DFT results

| formula | symmetry | system | functional | remark | result |
|---|---|---|---|---|---|
| (0001) alpha-B surface | R-3m | film thickness 12.5 Å | r²SCAN | - | average nearest-neighbor distance ⟨d<sub>NN</sub>⟩ 1.716 Å; z<sub>max</sub> − z<sub>min</sub> of the slab's atomic positions 10.95 Å; smallest interatomic separation 1.669 Å |
| MgZn4O5 | R3m | neutral Zn vacancy (site 2 of 4), 30-atom cell | GGA-PBEsol | doubtful: the moment doesn't fit the electron count, so bands are partly filled on this k-mesh | net spin magnetisation per cell 1.839 Bohr magnetons; largest single-site spin moment (m<sub>max</sub>) 0.305 Bohr magnetons |
| Al1 In1 S3 | R-3 | point defect Cd<sub>In</sub>, 25% Cd doping | GGA-PBE | - | theoretical widest band gap in the vicinity of the Fermi level 1.333 eV; theoretical E<sub>gap</sub> (HOMO-LUMO) 0.000 eV |
| C | - | point defect Si<sub>C</sub> in a sheet, site fraction 1/32 | r²SCAN | doubtful | ionization energy 4.47 eV |
| (001) rock-salt YSe surface | - | film thickness 14.2 Å | r²SCAN | doubtful: it includes the strain energy of another functional's geometry | surface energy 0.42 J/m² |
| Ca2 Hf4 O12 Sn1 Zn1 | Immm | - | SevenNet-l3i5 (machine-learned potential) | - | Debye temperature Θ<sub>D</sub> from the average sound velocity 466.6 K |
| (11-20) In1 N3 Sc2 surface | P3m1 | film thickness 6.9 Å | LDA | - | surface energy 1.75 J/m² |
| ordered AlP<sub>0.6</sub>As<sub>0.4</sub> | Cm | point defect Vac<sub>Al</sub><sup>×</sup> (site 2 of 5), 30-site supercell | r2SCAN+D3(BJ) | - | theoretical widest band gap in the vicinity of the Fermi level 0.977 eV; theoretical E<sub>gap</sub> (HOMO-LUMO) 0.000 eV |
| (001) N3 Nb1 Ti2 surface | I4/mmm | film thickness 19.2 Å | GGA-PBEsol | - | average nearest-neighbor distance ⟨d<sub>NN</sub>⟩ 2.084 Å; z<sub>max</sub> − z<sub>min</sub> of the slab's atomic positions 17.29 Å; smallest interatomic separation 2.035 Å |
| (110) Ca2 Mn1 O8 Ti2 surface | C2/m | film thickness 5.2 Å | optB88-vdW | - | electron affinity (EA) 3.78 eV |
| Ge2 Nb1 Si2 Ti1 | C2 | - | GGA-PBEsol | - | smallest interatomic separation 2.556 Å |
| (11-20) Ca1 Mg1 Si1 surface | P-6m2 | film thickness 9.1 Å | vdW-DF-C09 | doubtful: it includes the strain energy of another functional's geometry | surface energy 1.09 J/m² |
| Al1 O3 Y1 | R32 | point defect Ge<sub>Al</sub>, site fraction 1/8 | GGA-PBEsol | - | net spin magnetisation per cell 1 Bohr magnetons; largest single-site spin moment (m<sub>max</sub>) 0.185 Bohr magnetons |
| Al2 Ga3 In1 N6 | C2/m | - | PET-OMat-S (machine-learned potential) | - | aggregate shear-wave velocity V<sub>S</sub> 4.091 km s⁻¹; Debye temperature Θ<sub>D</sub> from the average sound velocity 630.9 K |
| (100) Ga1 O4 P1 surface | I-4 | film thickness 4.9 Å | SCAN | - | ionization energy 8.60 eV |
| Sr2Pt2Cd | Immm | (100) surface, 6.8 Å film | GGA-PBEsol | - | surface energy 0.88 J/m² |